| crystal | system | method | remark | result |
|---|---|---|---|---|
| amorphous Ta2O5 with 4.7 OH per 100 Å² of surface | reaction O-H* + Ru(acac)2(CO)2 → O-Ru(acac)(CO)2* + Hacac (Ru(acac)2(CO)2 = bis(acetylacetonato)dicarbonylruthenium), 1.27 nm² surface unit cell | HSE06-D3(BJ)//r2SCAN+rVV10 | not checked against measurements; one patch of a glass that a learned potential made; the slab has a lower form | reaction energy (from the separated reactants to the adsorbed products) -0.74 eV; reaction energy (from the separated reactants to the separated products) -0.73 eV; desorption energy of the gaseous product 0.01 eV |
| decomposition of TiNF* to TiN* and F* on the N/Ti-terminated (100) surface of TiN | - | r2SCAN+rVV10//rev-vdW-DF2 | this method puts whole depositions too far uphill | reaction energy (each species adsorbed separately) 1.05 eV |
| reaction cyclo[CH2CH2CHCHCH]* → CpH* + H* on Si-terminated C49-TiSi2(021) (axes a < c < b) | - | RPBE//rev-vdW-DF2 | not checked against measurements | reaction energy (each species adsorbed separately) 0.17 eV |
| amorphous SiO2 with 4.1 OH per 100 Å² of surface | reaction [C2H3O2]* + Ru(chd)(CO)3 → [C2H3O2]Ru(chd)(CO)2* + CO (Ru(chd)(CO)3 = tricarbonyl(1,3-cyclohexadiene)ruthenium) at a full inhibitor layer of acetic acid (bound by AcOH + OH* → C2H3O2* + H2O; 3.4 per nm²), less one molecule per cell,, 1.45 nm² surface unit cell | optB88-vdW//r2SCAN+rVV10 | not checked against measurements; one patch of a glass that a learned potential made; the slab has a lower form | reaction energy (from the separated reactants to the adsorbed products) 0.42 eV; reaction energy (from the separated reactants to the separated products) 0.75 eV |
| dissociation of adsorbed SiClI3 into SiClI2* and I* on Si-terminated t-MoSi2(112) (tetragonal) | - | RPBE//rev-vdW-DF2 | not checked against measurements; an adsorbate has partly split | reaction energy (each species adsorbed separately) -0.41 eV |
| clean W(110) | reaction [S]* + Hf(NMe2)4 → NMe2* + [S]Hf(NMe2)3 (Hf(NMe2)4 = tetrakis(dimethylamido)hafnium) at a full inhibitor layer of butanethiol (bound by BuSH → C4H9* + S* + ½ H2; 2.7 per nm²), less one molecule per cell,, 1.48 nm² surface unit cell | rev-vdW-DF2//r2SCAN+rVV10 | not checked against measurements | reaction energy (from the separated reactants to the separated products) 3.13 eV |
| organosilicate glass (SiCOH) with 25% of its bridges as Si-CH2-Si (Si32C16O48H32 model) | reaction Si-O + H2O → Si-OH + H-O of one molecule with one Si-O bond, one bond chosen as representative, 1.63 Å long, coordination 2 O + 2 C at the attacked Si and 2 Si at the leaving O, angle at that O 145° | r2SCAN on r2SCAN+rVV10 geometries | the same calculation in r2SCAN+rVV10 missed its lab check on reaction energies; the glass is a bond-switching model | reaction energy (from the free gas and the empty glass, negative if favourable) 1.01 eV |
| the reaction O2* → 2 O* on Rh(111) precovered with 1.9 (EtCp) per nm² | 1.57 nm² cell | RPBE//rev-vdW-DF2 | not checked against measurements | reaction energy (each species adsorbed separately) -2.73 eV |
| bare Ru(0001) | reaction Ru(dmbd)(CO)3 → C9H9O3Ru* + H* (by C-H scission; Ru(dmbd)(CO)3 = tricarbonyl(2,3-dimethylbutadiene)ruthenium) at a full inhibitor layer of acetylacetone (enol) (bound by Hacac → C5H7O2* + ½ H2; 2.5 per nm²), 1.57 nm² cell | rev-vdW-DF2//r2SCAN+rVV10 | not checked against measurements; a product has no bond to the surface, and might desorb | reaction energy (from the separated reactants to the adsorbed products) 0.55 eV |
| hydrogenated amorphous silicon carbonitride (SiCN:H) with 39% H (modelled as Si36N22C28H54) | reaction Si-C + HF → Si-F + H-C of one molecule with one Si-C bond, at one 1.92 Å bond picked for a low transition state, with the attacked Si bonded to 2 N and 2 C, and the leaving C to 1 H and 3 Si at angles of 93°, 102° and 146° to the bond | PBE0-D3(BJ) on r2SCAN+rVV10 geometries | the same calculation in r2SCAN+rVV10 missed its lab check on reaction energies; the glass is a bond-switching model | reaction energy (from the free gas and the empty glass, negative if favourable) -1.67 eV |
| Si27C18O45H54 model of porous organosilicate glass (SiCOH) with two methyls for every three silicon atoms | reaction Si-O + NH3 → Si-NH2 + H-O of one molecule with one Si-O bond, one bond chosen as representative, 1.62 Å long, coordination 3 O + 1 C at the attacked Si and 2 Si at the leaving O, angle at that O 152° | r2SCAN on r2SCAN+rVV10 geometries | the same calculation in r2SCAN+rVV10 missed its lab check on reaction energies; the glass is a bond-switching model | reaction energy (from the free gas and the empty glass, negative if favourable) 0.78 eV |
| scission of surface-bound CCC into surface-bound C2 and a carbon adatom on Ir(211) | - | rev-vdW-DF2 | not checked against measurements | reaction energy (each species adsorbed separately) -0.75 eV |
| the reaction CHNH* → CH* + NH* on Si-terminated ZrSi2(021) (axes c < a < b) | - | r2SCAN+rVV10//rev-vdW-DF2 | not checked against measurements | reaction energy (each species adsorbed separately) -1.39 eV |
| NH2* → NH* + H* step on the Si-terminated IrSi(011) slab (axes b < a < c) | - | optB88-vdW//rev-vdW-DF2 | not checked against measurements | reaction energy (each species adsorbed separately) 1.19 eV |
| MoHO2I* dissociation to MoO2I* + H* at the (110) surface of molybdenum | - | r2SCAN+rVV10//rev-vdW-DF2 | this method puts whole depositions too far uphill; a bond is so stretched that an adsorbate may be little more than its pieces | reaction energy (each species adsorbed separately) -0.24 eV |
| a-Si3N4 with an areal density of 4.3 per nm² for NH2 and 4.3 per nm² for NH | reaction PhCOOH → C7H5O2* + H* (by O-H scission, opening one of the surface's Si-N bonds; PhCOOH = benzoic acid), 1.16 nm² surface unit cell | optB88-vdW//r2SCAN+rVV10 | not checked against measurements; its edge-sharing tetrahedra may be unusually reactive; one patch of a glass that a learned potential made; the slab has a lower form | reaction energy (from the separated reactants to the adsorbed products) -1.47 eV |
| otherwise clean Si0.5Ge0.5(001)-2×1, strained to the lattice of Si (−2.0%) | reaction H* + H* → H2(g) (recombinative desorption) at neighbouring atoms of two dimers in one row (Si-H and Si-H), 2.36 nm² cell | HSE06-D3(BJ)//r2SCAN+rVV10 | not checked against measurements; its electronic state is in doubt; one random arrangement of the alloy | reaction energy (to the separated products) 1.70 eV; reaction energy (to the adsorbed products, before desorption) 1.79 eV |
| H-Si(110) surface with each top Si atom singly terminated | etch step (*Si)SiCl3 → *SiCl + SiCl2(g) (SiCl2 leaving; once the site has reacted with 2 HCl), 1.25 nm² supercell | HSE06-D3(BJ)//r2SCAN+rVV10 | r2SCAN+rVV10 missed its lab check on desorption; may include the relief of strain in an etched pit | reaction energy (to the separated products) -0.06 eV |
| the reaction NH2* → NH* + H* on Si-terminated tetragonal WSi2(112) | - | rev-vdW-DF2 | not checked against measurements | reaction energy (each species adsorbed separately) -0.08 eV |
| amorphous HfO2 with 6.7 OH per 100 Å² of surface | reaction O-H* + Hf(NMe2)4 → O-Hf(NMe2)3* + HNMe2 (Hf(NMe2)4 = tetrakis(dimethylamido)hafnium) at a full inhibitor layer of ethanethiol (bound by EtSH + OH* → C2H5S* + H2O; 3.3 per nm²), less one molecule per cell,, 1.19 nm² surface unit cell | ωB97M-V//r2SCAN+rVV10 | not checked against measurements; one patch of a glass that a learned potential made | reaction energy (from the separated reactants to the adsorbed products) -2.05 eV |
| CH3N(C)CHC* dissociation into CH3NC* and CHC* on Ni(111) | - | RPBE//rev-vdW-DF2 | not checked against measurements | reaction energy (each species adsorbed separately) -0.06 eV |
| amorphous TiO2 with 4.1 OH per 100 Å² of surface | reaction [C4H10O3P]* + Ru(tmm)(CO)3 → [C4H10O3P]Ru(tmm)(CO)2* + CO (Ru(tmm)(CO)3 = tricarbonyl(trimethylenemethane)ruthenium) at a full inhibitor layer of butylphosphonic acid (bound by BuPO3H2 + OH* → PC4H10O3* + H2O; 3.4 per nm²), less one molecule per cell,, 1.46 nm² surface unit cell | rev-vdW-DF2//r2SCAN+rVV10 | not checked against measurements; one patch of a glass that a learned potential made; the reference layer relaxed to a lower form | reaction energy (from the separated reactants to the separated products) 1.03 eV |
| reaction Al(hfac)(CH3)2* → Al(hfac)(CH3)* + CH3* on Cu(111) | hfac: hexafluoroacetylacetonate | RPBE//rev-vdW-DF2 | this method puts whole depositions too far uphill | reaction energy (each species adsorbed separately) 0.50 eV |
| surface reaction Ta(NH3)I4* → TaI4* + NH3* on the N termination of ε-phase TaN(10-11) | - | optB88-vdW//rev-vdW-DF2 | this method puts whole depositions too far uphill | reaction energy (each species adsorbed separately) -0.54 eV |